Computed values

formula & symmetry & system & functional & defect formation enthalpy ΔH$_f$ [eV] \\
\hline
Cd1 O8 Sn2 Zn3 & Pm & point defect O$_\text{i}^{×}$, 28-atom simulation cell, with respect to the elemental phases & GGA-PBEsol & 1.48 \\